With r²SCAN+rVV10, we obtain for SrZn4O5 (space group P3m1, No. 156) a calculated density of 5.38 g/cm3, an energy relative to competing phases of 166 meV/atom and a cohesive energy of 4.05 eV atom⁻¹.

Calculations on a (1 0 0) slab of bilayer Ruddlesden–Popper LNO327 (space group Cmcm, No. 63) with r2SCAN yield a VBM depth below vacuum of 3.14 eV.

Calculations on a (21-31) slab of TbPt2Cu3 (space group P6/mmm, No. 191) with r2SCAN yield a vacuum work function of 4.27 eV.

Calculations on interstitial Ni in Al2SbP (space group I-42d) with r²SCAN, against HSE06's band edges yield a donor level below the CBM of 1.34 eV and a deepest defect transition level, from the nearer of the VBM and CBM of 0.47 eV.